DFT results

Calculations on Co2Ni8Zn [C2/m] with DFT-PBEsol yield a magnetic moment per atom of 0.69 μ_B/atom.
Calculations on the (110) surface of RuNbO4 [I41md] (7.2 Å film) with DFT-PBEsol yield a magnetic moment per atom of 0.10 μ_B/atom.
With r2SCAN+rVV10, we obtain for the CrZr2N3 (001) surface [Immm, orthorhombic] (slab thickness = 9.3 Å) a magnetic moment per atom of 0.54 μ_B/atom.
Calculations on a (101) surface slab of CrW2 (roughly 12 Å in thickness, a {310} face of the cubic parent, outermost tungsten substituted with manganese) with DFT-PBEsol (remark: doubtful) yield a magnetic moment per atom of 0.37 μ_B/atom.
Calculations on TlSmS2 [R-3m, rhombohedral] with MGGAC yield a magnetic moment per atom of 1.26 μ_B/atom.
With DFT-r2SCAN, we obtain for the Ni2PdCoFe2 (100) surface [C2/m, monoclinic] (slab thickness = 7.5 Å) a magnetic moment per atom of 1.63 μ_B/atom.
Calculations on the NiPdCo6 (11-20) surface [P3m1, trigonal] (slab thickness = 5.0 Å) with HSEsol (remark: doubtful: the run may have ended in a false, metastable or unconverged electronic or spin state) yield a magnetic moment per atom of 1.62 μ_B/atom.
With DFT (LDA), we obtain for the AlRuVTa (110) surface [F-43m, cubic] (slab thickness = 8.7 Å) a magnetic moment per atom of 0.43 μ_B/atom.
With DFT-PBEsol, we obtain for the Co3Ru (11-20) surface [P-6m2, hexagonal] (slab thickness = 5.1 Å) a magnetic moment per atom of 1.29 μ_B/atom.
With DFT-r2SCAN, we obtain for Sn2ZnTm [P4/nmm, tetragonal] a magnetic moment per atom of 0.38 μ_B/atom.
Calculations on Mn3B4 [C2/m, monoclinic] with DFT-r2SCAN yield a magnetic moment per atom of 1.00 μ_B/atom.
Calculations on a 2D sheet of SnMn2S6 [C2/m, monoclinic] (1-layer-thick film) with rVV10 yield a magnetic moment per atom of 0.67 μ_B/atom.
Calculations on Ru2EuSi2 [I4/mmm, tetragonal] with DFT-PBEsol yield a magnetic moment per atom of 1.37 μ_B/atom.
With TM, we obtain for NbMnCdZnO6 [P1, triclinic] a magnetic moment per atom of 0.40 μ_B/atom.
With PBEsol+SOC, we obtain for the InGdO3 (001) surface [Pnma, orthorhombic] (slab thickness = 8.3 Å) a magnetic moment per atom of 1.39 μ_B/atom.
With mBEEF, we obtain for Ti2MnIn2S6 [C2/m, monoclinic] a magnetic moment per atom of 0.45 μ_B/atom.
Calculations on a 2D sheet of VZrTe4 [P2/m, monoclinic] (2L) with HSE06+D3(BJ) yield a magnetic moment per atom of 0.27 μ_B/atom.
With HSEsol, we obtain for Al2Co3Ag3 [Pm, monoclinic] a magnetic moment per atom of 0.61 μ_B/atom.
Calculations on the (11-20) surface of TlCoBiCl6 [P312] (6.7 Å film) with DFT-r2SCAN yield a magnetic moment per atom of 0.33 μ_B/atom.
With DFT-r2SCAN, we obtain for the (110) surface of VTiSi4 [F222] (6.0 Å film) a magnetic moment per atom of 0.23 μ_B/atom.
With DFT-r2SCAN, we obtain for Pt8Fe [I4/mmm, tetragonal] a magnetic moment per atom of 0.64 μ_B/atom.
With DFT-r2SCAN, we obtain for Ti2MnS4 [C2/m, monoclinic] (remark: doubtful) a magnetic moment per atom of 0.43 μ_B/atom.
Calculations on a (10-11) surface slab of Ru5Cr8 (approximately 8 Å thick, with Fe on the outermost Cr sites) with DFT-r2SCAN (remark: doubtful) yield a magnetic moment per atom of 0.12 μ_B/atom.
Calculations on Li14MnCuO9 [P3] with DFT-HSE06 yield a magnetic moment per atom of 0.24 μ_B/atom.
With DFT-HSE06, we obtain for OsFe2ZrB2 [Cmmm, orthorhombic] a magnetic moment per atom of 0.81 μ_B/atom.
Calculations on a (110) surface slab of Ni4PtFeMn4 (approximately 9 Å thick, indexed in the ordered unit cell, with Pd on the outermost Mn sites) with DFT-r2SCAN yield a magnetic moment per atom of 1.86 μ_B/atom.
With DFT-r2SCAN, we obtain for the AlCr2C (11-20) surface [R3m, rhombohedral] (slab thickness = 8.4 Å) (remark: doubtful) a magnetic moment per atom of 0.74 μ_B/atom.
Calculations on the (001) surface of FePd2Ni6 [C2/m] (10.8 Å film) with vdW-DF-cx yield a magnetic moment per atom of 0.83 μ_B/atom.
With optPBE-vdW, we obtain for CsK3NiO4 [Cm] a magnetic moment per atom of 0.22 μ_B/atom.
Calculations on the Co8Mo (001) surface [I4/mmm, tetragonal] (slab thickness = 7.0 Å) with BEEF-vdW (remark: doubtful) yield a magnetic moment per atom of 1.13 μ_B/atom.
With HSE12s, we obtain for FePd8CuNi [Cm] (remark: doubtful: the cells may be in different spin or electronic states, so their differences needn't come from the stated change) a magnetic moment per atom of 0.64 μ_B/atom.
Calculations on NiCoFe2 [R3m, rhombohedral] with DFT-r2SCAN yield a magnetic moment per atom of 2.03 μ_B/atom.